DFT results

According to r2SCAN-D4/SMD//B3LYP-D4 with no outer waters, the aqueous conversion of [CuBr2(H2O)3] (square pyramidal, doublet) to [CuBr2(H2O)2] (square planar, doublet) (equation balanced using liquid H2O) (remark: not checked against measurements) has a standard ΔG at 25 °C of -0.1 kJ mol⁻¹.